DFT results

crystal, space group, case, functional, remark, result
h-boron nitride, P63/mmc, "defect pair of carbon on the boron site and aluminum on the boron site, at the measured lattice, charge 0, spin 1/2, about C1 symmetry, nucleus: B with 3 N at 1.41 to 1.49 Å, 2.58 Å from the atom with the most spin", DD-PBE0 on HSE06 geometries, -, isotropic ¹¹B hyperfine coupling constant 3.11 MHz; ¹¹B anisotropic hyperfine constant b (A∥ = a + 2b) 2.43 MHz; boron-11 quadrupole coupling constant (QCC) 3.41 MHz; net unpaired spin inside the atomic Voronoi polyhedron 0.041 electrons
4H-silicon carbide, -, "defect pair of fluorine on the carbon site and boron on the silicon site, 4H polytype, charge +1, spin 1/2, on the hexagonal site of Si and the quasi-cubic site of C, about C1 symmetry, nucleus: B with 3 C at 1.63 to 1.64 Å, part of the defect, 3.68 Å from the atom with the most spin", r²SCAN on HSE06 geometries, this charge is never the stable one; in a test radical the isotropic part was over 25% off the all-electron value, isotropic ¹¹B hyperfine coupling constant 9.91 MHz; ¹¹B anisotropic hyperfine constant b (A∥ = a + 2b) 3.23 MHz